DFT results

Br-doped stepped Mo(321) (one dopant atom on the Mo site 4.0 Å below the surface) by BEEF-vdW on rescaled rev-vdW-DF2 geometries (remark: the same calculation in rev-vdW-DF2 missed its lab check on pure metals) → substitution energy (Br taken from gaseous HBr minus ½ H2, Mo returned to solid Mo) 3.89 eV
gas-phase dissociative electron attachment e⁻ + GaMe(AsH3) → Ga(AsH3) + CH3⁻ by PBE0-D3(BJ)//ωB97X-D3(BJ) (remark: not checked against measurements) → thermochemical threshold energy at 0 K 2.56 eV